Simulation summary

The (11-20) surface of CoCuSn2 (space group P-3m1) (8.0 Å film) was studied in DFT (PBE), where its electronic density of states near the Fermi level (within about 0.2 eV) equals 0.775 states/eV per atom.
Within r2SCAN meta-GGA, neutral As on the Al site (site 3 of 6) in monoclinic GaAl$_6$As$_7$ (space group Cm) (42-atom supercell, referenced to the pure elements) (remark: doubtful: it includes the strain energy of another functional's geometry) is found to have a defect formation enthalpy ΔH$_f$ of 2.64 eV.
Within WC, the (010) monoclinic ordered Ge$_{0.5}$Si$_{0.5}$O$_2$ surface (space group Pc) (film thickness 14.3 Å) is found to have an IP of 7.88 eV.
A (0001) film of MgTiO3 (about 9 Å thick, with Si for the outermost Ti) was studied in HSE06 hybrid DFT, where its IP equals 8.35 eV.
Within revPBE+D3(BJ), the (11-20) surface of wurtzite CdTe (space group P63mc) (9.3 Å film) is found to have an IP of 5.00 eV. In experiments on CdTe (F-43m), the ionisation energy is 5.7 eV.
Within r2SCAN meta-GGA, Fe at the W position (site 1 of 4) in monoclinic ordered WSe$_{0.25}$Te$_{1.75}$ (space group Pm) (1/8 substitution) (remark: doubtful: it includes the strain energy of another functional's geometry) is found to have a substitution energy E$_{sub}$ of 1.37 eV.
N at the O position (next to 1 Sb and 1 Ta) in tetragonal K$_2$TaSbO$_6$ (space group P4/mmm) (8.33% N doping) was studied in HSE06 hybrid DFT, where its total spin moment m$_s$ of the cell equals 1 μ_B and its maximum atom-resolved spin moment equals 0.621 μ_B.
Within DFT (PBE), the (010) orthorhombic Sc$_3$CoC$_4$ surface (space group Immm) (film thickness 10.7 Å) is found to have an electronic density of states near the Fermi level (within about 0.2 eV) of 0.530 states/eV per atom.